Calculated properties

crystal & functional & remark & result \\
\hline
non-crystalline Al$_{0.76}$Ta$_{0.24}$O$_{1.74}$ & r2SCAN with HSE06's shift & a learned potential made the glass & theoretical Tauc gap 5.13 eV; index of refraction at 633 nm 1.822 \\
non-crystalline Al$_{0.38}$Hf$_{0.35}$Ba$_{0.27}$O$_{1.54}$ & r2SCAN with HSE06's shift & a learned potential made the glass & theoretical Tauc gap 5.54 eV; index of refraction at 633 nm 1.841 \\
non-crystalline Si$_{0.89}$Ge$_{0.11}$O$_{2}$ & r2SCAN with HSE06's shift & a learned potential made the glass & theoretical Tauc gap 5.88 eV; index of refraction at 633 nm 1.490 \\
non-crystalline Hf$_{0.73}$Y$_{0.2}$Al$_{0.07}$O$_{1.865}$ & r2SCAN with HSE06's shift & a learned potential made the glass & theoretical Tauc gap 5.63 eV; index of refraction at 633 nm 2.046 \\
amorphous Si80Ta20 oxynitride with 33% N & r2SCAN & a learned potential made the glass & ΔE$_{form}$ -2.187 eV atom⁻¹ \\
amorphous Ta47Lu27Hf26 oxide & r2SCAN with HSE06's shift & a learned potential made the glass & theoretical Tauc gap 4.89 eV; index of refraction at 633 nm 2.071 \\
non-crystalline La$_{0.38}$Ti$_{0.3}$Hf$_{0.17}$Nb$_{0.15}$O$_{1.885}$ & r2SCAN+rVV10 & a learned potential made the glass & material density 6.017 g/cm³; Young's modulus E 100 GPa; ⟨CN_cation⟩ 6.44; average bond distance 2.235 Å; per-atom formation energy -3.53 eV atom⁻¹ \\
non-crystalline SiAlBLaO$_{x}$N$_{y}$ (Si:Al:B:La = 31:29:29:11, O:N = 52:48) & r2SCAN+rVV10 & a learned potential made the glass & material density 3.278 g/cm³; Young's modulus E 122 GPa; ⟨CN_cation⟩ 4.07; average bond distance 1.849 Å; per-atom formation energy -2.09 eV atom⁻¹ \\
non-crystalline Al$_{0.5}$Sc$_{0.5}$O$_{1.5}$ & r2SCAN with HSE06's shift & a learned potential made the glass & theoretical Tauc gap 5.75 eV; index of refraction at 633 nm 1.890 \\
non-crystalline Al$_{0.5}$Ta$_{0.5}$O$_{2}$ & r2SCAN & a learned potential made the glass & static dielectric constant 11.7 \\
non-crystalline Zr$_{0.39}$Al$_{0.31}$Hf$_{0.3}$O$_{1.845}$ & r2SCAN+rVV10 & a learned potential made the glass & material density 6.194 g/cm³; Young's modulus E 145 GPa; ⟨CN_cation⟩ 5.84; average bond distance 2.043 Å; per-atom formation energy -3.55 eV atom⁻¹ \\
amorphous In53Si20Sn14Ga13 oxide & r2SCAN+rVV10 & a learned potential made the glass & material density 5.757 g/cm³; Young's modulus E 97.7 GPa; ⟨CN_cation⟩ 5.18; average bond distance 2.029 Å; per-atom formation energy -2.05 eV atom⁻¹ \\
amorphous Si70Y30 oxynitride with 31% N & r2SCAN with HSE06's shift & a learned potential made the glass & theoretical Tauc gap 4.92 eV; index of refraction at 633 nm 1.834 \\
non-crystalline LaSiTiO$_{x}$N$_{y}$ (La:Si:Ti = 48:47:5, O:N = 77:23) & r2SCAN & a learned potential made the glass & ΔE$_{form}$ -2.891 eV atom⁻¹ \\
non-crystalline Ge$_{0.26}$As$_{0.05}$Sb$_{0.13}$Se$_{0.56}$ & r2SCAN & a learned potential made the glass & static dielectric constant 15.3 \\
amorphous Si50Ca27Al23 oxide & r2SCAN+rVV10 & a learned potential made the glass & material density 2.653 g/cm³; Young's modulus E 77.8 GPa; ⟨CN_cation⟩ 4.63; average bond distance 1.941 Å; per-atom formation energy -3.15 eV atom⁻¹ \\
non-crystalline In$_{0.15}$Ge$_{0.06}$Te$_{0.74}$Se$_{0.05}$ & r2SCAN+rVV10 & a learned potential made the glass & material density 5.650 g/cm³; Young's modulus E 21.8 GPa; mean coordination number (MCN) 2.81; average bond distance 2.810 Å; per-atom formation energy -0.0761 eV atom⁻¹ \\
amorphous Sr49Ti44Ta7 oxide & r2SCAN+rVV10 & a learned potential made the glass & material density 4.526 g/cm³; Young's modulus E 73.5 GPa; ⟨CN_cation⟩ 6.15; average bond distance 2.302 Å; per-atom formation energy -3.35 eV atom⁻¹ \\
non-crystalline Ta$_{0.94}$Hf$_{0.06}$O$_{2.47}$ & r2SCAN+rVV10 & a learned potential made the glass & material density 7.546 g/cm³; Young's modulus E 96.8 GPa; ⟨CN_cation⟩ 5.72; average bond distance 1.972 Å; per-atom formation energy -3.05 eV atom⁻¹ \\
non-crystalline Zn$_{0.38}$In$_{0.31}$W$_{0.2}$Sn$_{0.11}$O$_{1.665}$ & r2SCAN+rVV10 & a learned potential made the glass & material density 6.601 g/cm³; Young's modulus E 89.6 GPa; ⟨CN_cation⟩ 5.18; average bond distance 2.035 Å; per-atom formation energy -1.87 eV atom⁻¹ \\
non-crystalline Si$_{0.71}$P$_{0.18}$Ca$_{0.11}$O$_{1.98}$ & r2SCAN+rVV10 & a learned potential made the glass & material density 2.386 g/cm³; Young's modulus E 58.1 GPa; ⟨CN_cation⟩ 4.16; average bond distance 1.709 Å; per-atom formation energy -2.88 eV atom⁻¹ \\
amorphous Zr64Al17Hf14La5 oxynitride with 38% N & r2SCAN with HSE06's shift & a learned potential made the glass & theoretical Tauc gap 3.39 eV; index of refraction at 633 nm 2.363 \\
non-crystalline Ga$_{0.19}$Ge$_{0.27}$S$_{0.54}$ & r2SCAN+rVV10 & a learned potential made the glass & material density 3.563 g/cm³; Young's modulus E 37.7 GPa; mean coordination number (MCN) 3.05; average bond distance 2.355 Å; per-atom formation energy -0.410 eV atom⁻¹ \\
non-crystalline Al$_{0.69}$Si$_{0.31}$O$_{1.655}$ & r2SCAN+rVV10 & a learned potential made the glass & material density 2.896 g/cm³; Young's modulus E 115 GPa; ⟨CN_cation⟩ 4.38; average bond distance 1.756 Å; per-atom formation energy -3.10 eV atom⁻¹ \\
non-crystalline SiLaO$_{x}$N$_{y}$ (Si:La = 91:9, O:N = 23:77) & r2SCAN & a learned potential made the glass & static dielectric constant 9.30 \\
non-crystalline Ga$_{0.3}$Mg$_{0.3}$Al$_{0.2}$Zn$_{0.2}$O$_{1.25}$ & r2SCAN & a learned potential made the glass & static dielectric constant 10.8 \\
non-crystalline HfAlO$_{x}$N$_{y}$ (Hf:Al = 83:17, O:N = 95:5) & r2SCAN+rVV10 & a learned potential made the glass & material density 8.797 g/cm³; Young's modulus E 164 GPa; ⟨CN_cation⟩ 6.13; average bond distance 2.076 Å; per-atom formation energy -3.54 eV atom⁻¹ \\
non-crystalline Si$_{0.26}$As$_{0.43}$Te$_{0.31}$ & r2SCAN with HSE06's shift & a learned potential made the glass; this method failed a lab check: Tauc gap, between like materials & theoretical Tauc gap 1.05 eV \\
amorphous In45Sn30Ga15Al10 oxide & r2SCAN with HSE06's shift & a learned potential made the glass & index of refraction at 633 nm 2.041 \\
amorphous Si26Ge5Se56S13 & r2SCAN & a learned potential made the glass & static dielectric constant 6.60 \\
non-crystalline In$_{0.72}$Ga$_{0.28}$O$_{1.5}$ & r2SCAN+rVV10 & a learned potential made the glass & material density 6.415 g/cm³; Young's modulus E 103 GPa; ⟨CN_cation⟩ 5.26; average bond distance 2.086 Å; per-atom formation energy -1.83 eV atom⁻¹ \\
non-crystalline Si–H (57 at.% Si and 43 at.% H, 1.790 g/cc) & r2SCAN with HSE06's shift & a learned potential made the glass; this method failed a lab check: refractive index & index of refraction at 633 nm 3.059 \\